1. Bi2S3 in R-3m: HSE06+D3 calculated electronic band gap 1.11 eV; vs measured: Bi2S3 (phase not stated): band gap = 1.3 eV (direct, approximate)
2. Ba2Ca2Bi2S in I4/mmm: G0W0 with spin-orbit coupling calculated electronic band gap 0.87 eV
3. Sr5NbN5 in Pbcm, start: r²SCAN: GW (G₀W₀@r2SCAN) calculated electronic band gap 2.18 eV
4. tetragonal LaOF in P4/nmm: DD-RSH-CAM with spin-orbit coupling calculated electronic band gap 8.06 eV